First-principles data

Within r2SCAN, Ti$_6$BN$_3$(20$\bar{1}$) (P2$_1$/m) is found to have an energy of fluorine adsorption with the regularized-restored SCAN (r²SCAN) functional of -2.87 eV.

Within r2SCAN, TiSbTe(011) (Immm) (slab: large) is found to have an energy of fluorine adsorption with the regularized-restored SCAN (r²SCAN) functional of -0.83 eV.

Within r2SCAN, TiOs3Al2 (P-3m1) (slab: large) is found to have an energy of fluorine adsorption with the regularized-restored SCAN (r²SCAN) functional of -1.31 eV.

Ru$_2$IrPt$_2$Au$_2$(100) (Pnma) was studied in r2SCAN, where its energy of fluorine adsorption with the regularized-restored SCAN (r²SCAN) functional equals 1.33 eV.

NiPt(0001) (P3m1) (slab: large) was studied in r2SCAN, where its energy of fluorine adsorption with the regularized-restored SCAN (r²SCAN) functional equals 0.89 eV.

The (001) surface of TaSiAs (P4/nmm) (slab: large) was studied in r2SCAN, where its energy of fluorine adsorption with the regularized-restored SCAN (r²SCAN) functional equals -0.08 eV.

Zr$_{12}$Au$_4$C$_9$Bi$_6$(0001) (P$\bar{3}$1m) (slab: large) was studied in r2SCAN, where its energy of fluorine adsorption with the regularized-restored SCAN (r²SCAN) functional equals 0.64 eV.

Mo$_3$NiPt$_2$(001) (Pmmn) was studied in r2SCAN, where its energy of fluorine adsorption with the regularized-restored SCAN (r²SCAN) functional equals -0.59 eV.

Within r2SCAN, Mn$_5$Al$_8$(511) (C2/m) (slab: large) is found to have an energy of fluorine adsorption with the regularized-restored SCAN (r²SCAN) functional of -1.36 eV.

Within r2SCAN, TiAg(0001) (P$\bar{3}$m1) is found to have an energy of fluorine adsorption with the regularized-restored SCAN (r²SCAN) functional of -0.50 eV.

Ti$_2$V$_2$Mo$_6$ZnGe$_3$C$_8$(100) (Aem2) was studied in r2SCAN, where its energy of fluorine adsorption with the regularized-restored SCAN (r²SCAN) functional equals -0.50 eV.

Within r2SCAN, Ti$_6$O$_2$N(2$\bar{1}$$\bar{1}$1) (P$\bar{3}$1m) is found to have an energy of fluorine adsorption with the regularized-restored SCAN (r²SCAN) functional of -3.02 eV.

Ta$_3$AlC(130) (Cmcm) was studied in r2SCAN, where its energy of fluorine adsorption with the regularized-restored SCAN (r²SCAN) functional equals -1.95 eV.

The (001) surface of Ta4BeSi3As4 (P-42m) (slab: large) was studied in r2SCAN, where its energy of fluorine adsorption with the regularized-restored SCAN (r²SCAN) functional equals 0.01 eV.

Fe$_8$AuB$_8$(001) (Pmmn) (slab: large) was studied in r2SCAN, where its energy of fluorine adsorption with the regularized-restored SCAN (r²SCAN) functional equals 0.31 eV.

Fe$_3$Au$_2$(001) (I4/mmm) (slab: large) was studied in r2SCAN, where its energy of fluorine adsorption with the regularized-restored SCAN (r²SCAN) functional equals 0.38 eV.